Formula, Symmetry, Case, Method, Remark, Result
CaLaCo4Ge4(101), P4/mmm, film thickness 7.4 Å, r2SCAN+rVV10, -, density of states within about 0.2 eV of the Fermi level 0.592 states/eV per atom
CaTiIr2Ge(100), I-4m2, film thickness 8.1 Å, HSE12s, -, density of states within about 0.2 eV of the Fermi level 0.534 states/eV per atom
Cu3Sn(311), Pm-3m, film thickness 10.3 Å, MS-B86bl, -, density of states within about 0.2 eV of the Fermi level 0.328 states/eV per atom
Mg4Pt2Ag, R-3m, -, LDA, -, density of states within about 0.2 eV of the Fermi level 0.350 states/eV per atom
Ge3C(100), Imm2, film thickness 9.3 Å, r2SCAN, -, density of states within about 0.2 eV of the Fermi level 0.345 states/eV per atom
VW2Ge3Si3, I4mm, -, PBEsol, -, density of states within about 0.2 eV of the Fermi level 0.301 states/eV per atom; shear modulus (Hill average) 159.2 GPa; Young's modulus (Hill average) 375.5 GPa; elastic constant C11 335.2 GPa; elastic constant C12 144.8 GPa; elastic constant C13 92.05 GPa
Cd2SnGeAs4, I-42m, -, HISS, -, density of states within about 0.2 eV of the Fermi level 0.009 states/eV per atom
LaGa4Al(110), Cmcm, film thickness 8.6 Å, r2SCAN, doubtful, density of states within about 0.2 eV of the Fermi level 0.245 states/eV per atom